First-principles data

According to r2SCAN, Ni2CuIn (I4/mmm, #139) has an ε2^inter(0.5 eV) of 18, an ε2^inter(0.75 eV) of 26, an ε2^inter(1 eV) of 27, an ε2^inter(1.25 eV) of 24, an ε2^inter(1.5 eV) of 19 and an ε2^inter(2 eV) of 12.

According to r2SCAN+rVV10, Sr2MgAg3Sb4 (P-4m2, #115) has an ε2^inter(0.5 eV) of 1.9, an ε2^inter(0.75 eV) of 2.9, an ε2^inter(1 eV) of 3.3, an ε2^inter(1.25 eV) of 3.1, an ε2^inter(1.5 eV) of 3.9 and an ε2^inter(2 eV) of 7.9.